First-principles data

amorphous HfO2 with 6.7 OH groups/nm², surface Hf atom (bonded to 6 O, and to O of the adsorbate; 3.2 Å below the adsorbate-free surface's top heavy atom) beside intact adsorbed acetic acid, θ = 0.84 nm⁻² by HSE06 ΔSCF on r2SCAN+rVV10 geometries (remark: its lab check passed, but had no case like this; one small patch, and a learned potential made the glass; its calibration, in a metal, may not carry over; less sure for a transition metal in a compound) => Hf 4f7/2 core-level binding energy (CLBE, from the surface's pre-adsorption vacuum level, aligned to one measured peak) 20.90 eV